crystal & system & method & remark & result \\
\hline
amorphous SiO$_2$ with 4.1×10¹⁴ OH/cm² & HfI4 adsorbed on a full inhibitor layer of bis(dimethylamino)dimethylsilane (bound by SiMe2(NMe2)2 + H* → SiC4H12N* + C2H7N; 2.1 per nm²), 10 Pa gas pressure, 1.45 nm² cell & transition-state theory on r2SCAN+rVV10 & not checked against measurements; one patch of a glass that a learned potential made; the slab has a lower form; with estimated vibrations & base-10 logarithm of the equilibrium fractional coverage of the intact adsorbate at 250 °C, without reactions -8.2 \\
amorphous Ta$_2$O$_5$ with 4.7×10¹⁴ OH/cm² & tricarbonyl(trimethylenemethane)ruthenium adsorbed on a full inhibitor layer of acetylacetone (enol) (bound by Hacac + OH* → C5H7O2* + H2O; 3.1 per nm²), 10 Pa gas pressure, 1.27 nm² cell & transition-state theory on optB88-vdW//r2SCAN+rVV10 & not checked against measurements; one patch of a glass that a learned potential made; the slab has a lower form; with estimated vibrations & base-10 logarithm of the equilibrium fractional coverage of the intact adsorbate at 250 °C, without reactions -5.9 \\
bare W(110) surface & MoCl5 adsorbed on a full inhibitor layer of benzaldehyde (bound by benzaldehyde → C7H5O* + ½ H2; 2.0 per nm²), less one molecule per cell,, 10 Pa gas pressure, 1.48 nm² cell & transition-state theory on optB88-vdW//r2SCAN+rVV10 & not checked against measurements; with estimated vibrations & base-10 logarithm of the equilibrium fractional coverage of the intact adsorbate at 400 °C, without reactions 0.0 \\
clean TiN(100) surface & MoO2Br2 adsorbed on a full inhibitor layer of bis(dimethylamino)dimethylsilane (bound by SiMe2(NMe2)2 → SiC4H12N* + C2H6N*; 1.1 per nm²), less one molecule per cell,, 10 Pa gas pressure, 1.78 nm² cell & transition-state theory on r2SCAN+rVV10 & not checked against measurements; its electronic state is in doubt; with estimated vibrations & base-10 logarithm of the equilibrium fractional coverage of the intact adsorbate at 400 °C, without reactions 0.0 \\
bare Cu(111) surface & bis(ethylcyclopentadienyl)ruthenium adsorbed on a full inhibitor layer of 1,3-dimethylimidazol-2-ylidene (bound by IMe → C5H7N2* + ½ H2; 3.4 per nm²), less one molecule per cell,, 10 Pa gas pressure, 1.48 nm² cell & transition-state theory on r2SCAN+rVV10 & not checked against measurements; with estimated vibrations & base-10 logarithm of the equilibrium fractional coverage of the intact adsorbate at 250 °C, without reactions -6.7 \\
NH$_2$/NH-terminated amorphous Si$_3$N$_4$ (4.3 NH$_2$/nm², 4.3 NH/nm²) & bis(dimethylamino)dimethylsilane adsorbed, 10 Pa gas pressure, 1.16 nm² cell & transition-state theory on rev-vdW-DF2//r2SCAN+rVV10 & not checked against measurements; one patch of a glass that a learned potential made; the slab has a lower form & base-10 logarithm of the equilibrium fractional coverage of the intact adsorbate at 250 °C, without reactions -8.7 \\
amorphous HfO2 with 6.7 OH per nm² & HfI4 adsorbed on a full inhibitor layer of butanethiol (bound by BuSH + OH* → C4H9S* + H2O; 3.3 per nm²), 1.19 nm² cell, gas at 10 Pa & transition-state theory on r2SCAN+rVV10 & not checked against measurements; one patch of a glass that a learned potential made; with estimated vibrations & base-10 logarithm of the equilibrium fractional coverage of the intact adsorbate at 250 °C, without reactions -2.9 \\
amorphous Al2O3 with 7.2 OH per nm² & Mo(CO)6 adsorbed on a full inhibitor layer of butanoic acid (bound by nPrCOOH + OH* → C4H7O2* + H2O; 4.5 per nm²), 1.11 nm² cell, gas at 10 Pa & transition-state theory on optB88-vdW//r2SCAN+rVV10 & not checked against measurements; one patch of a glass that a learned potential made; the slab has a lower form; with estimated vibrations & base-10 logarithm of the equilibrium fractional coverage of the intact adsorbate at 250 °C, without reactions -7.2 \\
bare Ru(0001) surface & MoCl5 adsorbed on a full inhibitor layer of aniline (bound by aniline → C6H6N* + ½ H2; 1.9 per nm²), less one molecule per cell,, 10 Pa gas pressure, 1.57 nm² cell & transition-state theory on r2SCAN+rVV10 & not checked against measurements; with estimated vibrations & base-10 logarithm of the equilibrium fractional coverage of the intact adsorbate at 400 °C, without reactions 0.0 \\
amorphous TiO$_2$ with 4.1×10¹⁴ OH/cm² & (cyclopentadienyl)trimethoxohafnium adsorbed, 10 Pa gas pressure, 1.46 nm² cell & transition-state theory on r2SCAN+rVV10 & not checked against measurements; one patch of a glass that a learned potential made & base-10 logarithm of the equilibrium fractional coverage of the intact adsorbate at 250 °C, without reactions 0.0 \\
bare Mo(110) surface & bis(diethylamino)silane adsorbed on a full inhibitor layer of butanethiol (bound by BuSH → C4H9S* + ½ H2; 5.9 per nm²), less one molecule per cell,, 10 Pa gas pressure, 1.54 nm² cell & transition-state theory on r2SCAN+rVV10 & not checked against measurements; with estimated vibrations & base-10 logarithm of the equilibrium fractional coverage of the intact adsorbate at 250 °C, without reactions -11.2 \\
AlN(0001) with 3/4 ML NH$_2$ and 1/4 ML NH$_3$ on the top-layer Al atoms & MoO2Cl2 adsorbed, 10 Pa gas pressure, 1.00 nm² cell & transition-state theory on HSE06-D3(BJ)//r2SCAN+rVV10 & not checked against measurements; includes a surface proton's move; the polar slab has an unscreened field & base-10 logarithm of the equilibrium fractional coverage of the intact adsorbate at 250 °C, without reactions -5.1 \\